Computed values

formula, symmetry, case, functional, remark, result
CoTeMoO6, P21212, "sheet, 2 layers", r²SCAN, not the ground state, hole conductivity effective mass (directional harmonic mean) 5.810 m0; largest local spin magnetic moment μ_spin 2.647 μ_B
LaY3Cu4S4Te4, P1, -, r²SCAN, -, "hole conductivity effective mass (directional harmonic mean) 0.421 m0; G_H 31.02 GPa; Young's modulus E in the Hill approximation 80.60 GPa; energy of mixing ΔE_mix (reference states: YCuSTe and LaCuSTe, both in space group P21/c) 2.527 meV/atom; ν_H 0.299; longitudinal acoustic velocity (polycrystalline average) 4.227 km s⁻¹"
hexagonal BaAlGa3O7 (barium aluminum gallium oxide), "P6_3, #173", -, GGA-PBEsol, -, "hole conductivity effective mass (directional harmonic mean) 2.031 m0; G_H 71.87 GPa; Young's modulus E in the Hill approximation 185.1 GPa; maximum phonon frequency at Γ (simulation cell) 801.9 cm⁻¹; energy of mixing ΔE_mix (reference states: BaGa4O7 and BaAl4O7, both in space group P63/m) -7.647 meV/atom; ν_H 0.288"
monoclinic Sb4S2SeTe3, "Cm, #8", "sheet, 1 layer", rVV10, doubtful, hole conductivity effective mass (directional harmonic mean) 0.388 m0
trigonal Ra4Mg4SbP3H4, "P3m1, #156", -, SOGGA, -, "hole conductivity effective mass (directional harmonic mean) 0.592 m0; energy of mixing ΔE_mix (reference states: RaMgPH and RaMgSbH, both in space group P3m1) 7.914 meV/atom"
monoclinic Ca4Al3GaAs4O4, "Cm, #8", -, HISS, -, hole conductivity effective mass (directional harmonic mean) 0.292 m0
orthorhombic Cu2HgSiS2Se2, "Fmm2, #42", -, GGA-PBEsol, -, hole conductivity effective mass (directional harmonic mean) 0.409 m0; G_H 26.92 GPa; Young's modulus E in the Hill approximation 72.17 GPa; ν_H 0.341; longitudinal acoustic velocity (polycrystalline average) 4.348 km s⁻¹
tetragonal Mg2Hg4MnZnTe8, "I-42m, #121", -, GGA-PBEsol, doubtful: the gap is so narrow that the bands may be inverted, hole conductivity effective mass (directional harmonic mean) 0.067 m0
monoclinic YLuZn2P2O2, "P2/m, #10", -, r²SCAN, -, "hole conductivity effective mass (directional harmonic mean) 0.363 m0; energy of mixing ΔE_mix (reference states: LuZnPO and YZnPO, both in space group R-3m) 0.629 meV/atom"
orthorhombic CsKS (cesium potassium sulfide), "Pnma, #62", -, optB88-vdW, doubtful, hole conductivity effective mass (directional harmonic mean) 1.654 m0
trigonal YHBrI, "P-3m1, #164", "sheet, 3 layers", rVV10, -, hole conductivity effective mass (directional harmonic mean) 1.037 m0
monoclinic Na2AlGaP2H2, "Cm, #8", -, r²SCAN, -, "hole conductivity effective mass (directional harmonic mean) 0.730 m0; energy of mixing ΔE_mix (reference states: NaAlPH and NaGaPH, both in space group P63mc) 1.675 meV/atom"
orthorhombic Ag2InSbSe4, "Aem2, #39", -, HSE, -, hole conductivity effective mass (directional harmonic mean) 1.402 m0
Ge2BiSbSe5, Cm, -, r²SCAN, -, hole conductivity effective mass (directional harmonic mean) 0.346 m0
tetragonal Rb2K2OBr2, "I4/mmm, #139", -, MVS, doubtful, hole conductivity effective mass (directional harmonic mean) 1.826 m0
monoclinic aluminum selenide, "Cm, #8", -, HSE, -, hole conductivity effective mass (directional harmonic mean) 0.867 m0
monoclinic Zr3S2Se4, "C2/m, #12", "sheet, 1 layer", rVV10, -, hole conductivity effective mass (directional harmonic mean) 0.192 m0
orthorhombic Rb2GeClBr3, "Immm, #71", -, PBEsol+D3(BJ), -, "hole conductivity effective mass (directional harmonic mean) 0.119 m0; G_H 8.78 GPa; Young's modulus E in the Hill approximation 23.31 GPa; ν_H 0.328; longitudinal acoustic velocity (polycrystalline average) 3.006 km s⁻¹; speed of sound (shear waves, polycrystal) 1.521 km s⁻¹"
monoclinic K2PtSe2 (potassium platinum selenide), "C2/m, #12", -, r²SCAN, doubtful, hole conductivity effective mass (directional harmonic mean) 1.637 m0
tetragonal BaCuAs (barium copper arsenide), "I4_1md, #109", -, r2SCAN+D3(BJ)+SOC, doubtful: the gap is so narrow that the bands may be inverted, hole conductivity effective mass (directional harmonic mean) 0.367 m0
Al2PN, Cm, -, PBEsol+D3, doubtful, hole conductivity effective mass (directional harmonic mean) 0.664 m0
triclinic CsHg2TlTeSe3, "P1, #1", -, GGA-PBEsol, doubtful, hole conductivity effective mass (directional harmonic mean) 1.065 m0
hexagonal AsSeCl, "P6_3mc, #186", -, r2SCAN+D3(BJ), -, hole conductivity effective mass (directional harmonic mean) 0.838 m0
tetragonal Li4IrO4 (lithium iridium oxide), "I4/m, #87", -, r2SCAN+D3(BJ)-ATM, not the ground state; doubtful, hole conductivity effective mass (directional harmonic mean) 0.889 m0